compound  symmetry  case  theory  remark  result
4H-SiC  P63mc  Al on Si's site next to Cl on C's site, 4H polytype, charge +2, on the Si site with 4 C at 1.88 to 1.89 Å and the C site with 4 Si at 1.89 Å  r²SCAN  such values missed their lab check  C 1s binding-energy shift from the defect-free crystal in the initial-state approximation (average of 3 atoms 2.3 Å from the defect center) 0.12 eV; Si 2p binding-energy shift from the defect-free crystal in the initial-state approximation (average of 3 atoms 2.9 Å from the defect center) 1.70 eV; C 1s binding-energy shift from the defect-free crystal in the initial-state approximation (average of 5 atoms 3.3 Å from the defect center) 1.03 eV; Si 2p binding-energy shift from the defect-free crystal in the initial-state approximation (average of 3 atoms 3.7 Å from the defect center) 0.53 eV; C 1s binding energy shift relative to defect-free bulk in the initial-state approximation (single atom 3.7 Å from the defect centre) 0.90 eV; C 1s binding-energy shift from the defect-free crystal in the initial-state approximation (average of 3 atoms 4.2 Å from the defect center) 1.08 eV
cubic carbon (C)  Fd-3m, #227  Mg–Ge complex (Mg(C)–Ge(C)), charge 0  r²SCAN  such values missed their lab check; one k-point can split like atoms by about 0.3 eV  C 1s binding-energy shift from the defect-free crystal in the initial-state approximation (average of 3 atoms 1.8 Å from the defect center) -1.53 eV; initial-state C 1s core-level binding-energy shift relative to the perfect crystal, averaged over 3 atoms 2.6 Å from the defect center (3rd highest value among 3 site types at that distance) -1.35 eV; C 1s binding-energy shift from the defect-free crystal in the initial-state approximation (average of 2 atoms 2.6 Å from the defect center, 2nd highest shift of 3 distinct groups at that distance) -0.20 eV; carbon 1s initial-state chemical shift in binding energy, referenced to the perfect host and averaged over the 3 atoms in the highest-valued of 3 distinct sets located 2.6 Å from the centre of the defect 0.90 eV; C 1s binding-energy shift from the defect-free crystal in the initial-state approximation (average of 3 atoms 3.0 Å from the defect center) 0.86 eV